We ran DFT-r2SCAN on Mg₂Pd₅Sb (space group Pbam, no. 55) and found that its mean ε2 over 800–2500 nm (interband only, no Drude term) is 44.

We ran DFT-r2SCAN on Mg₂Au₃Zn (space group P4/mmm, no. 123) and found that its mean ε2 over 800–2500 nm (interband only, no Drude term) is 35.

When MgTi₄InC₂ (space group P6̄m2, no. 187) is calculated with DFT-r2SCAN, the mean ε2 over 800–2500 nm (interband only, no Drude term) is 27.

We ran DFT-r2SCAN on Pd₅CuSb (space group P4/mmm, no. 123) and found that its mean ε2 over 800–2500 nm (interband only, no Drude term) is 30.

We ran DFT-r2SCAN on La₃Ga₂Sn₃ (space group Cmcm, no. 63) and found that its mean ε2 over 800–2500 nm (interband only, no Drude term) is 30.

We ran DFT-r2SCAN on Sc₈CO₃N₃ (space group R3̄m, no. 166) and found that its mean ε2 over 800–2500 nm (interband only, no Drude term) is 11.

We ran DFT-r2SCAN on BaIn2Al (space group Cmcm) and found that its mean ε2 over 800–2500 nm (interband only, no Drude term) is 31.

When Mo2FePt (space group P4/mmm) is calculated with DFT-r2SCAN, the mean ε2 over 800–2500 nm (interband only, no Drude term) is 54.

When LaCu₄Si₂ (space group Cmmm, no. 65) is calculated with DFT-r2SCAN, the mean ε2 over 800–2500 nm (interband only, no Drude term) is 20.

When TiPt₁₂Sn₃ (space group P4/mmm, no. 123) is calculated with DFT-r2SCAN, the mean ε2 over 800–2500 nm (interband only, no Drude term) is 28.

We ran DFT-r2SCAN on ScNiAlN (space group P4/nmm) and found that its mean ε2 over 800–2500 nm (interband only, no Drude term) is 17.

We ran DFT-r2SCAN on ScCuSi (space group P6̄2m, no. 189) and found that its mean ε2 over 800–2500 nm (interband only, no Drude term) is 25.

When La3Pt2Si4 (space group C2/m) is calculated with DFT-r2SCAN, the mean ε2 over 800–2500 nm (interband only, no Drude term) is 30.

When Ti₂NiPt (space group Pmmn, no. 59) is calculated with DFT-r2SCAN, the mean ε2 over 800–2500 nm (interband only, no Drude term) is 46.

When Pd₃CuZn₂ (space group P4/mmm, no. 123) is calculated with DFT-r2SCAN, the mean ε2 over 800–2500 nm (interband only, no Drude term) is 22.

When SrCaZn2Si2 (space group P-3m1) is calculated with DFT-r2SCAN, the mean ε2 over 800–2500 nm (interband only, no Drude term) is 8.5.